Calculated properties

r²SCAN+rVV10 predicts that the (1 0 1) surface of HfSb$_2$ (hafnium diantimonide) in P4/nmm, tetragonal has a surface energy of 0.89 J m-2.
r²SCAN+U gives the Cr$_3$VO$_6$ (0001) surface in R$\bar{3}$, rhombohedral a surface energy of 1.70 J m-2.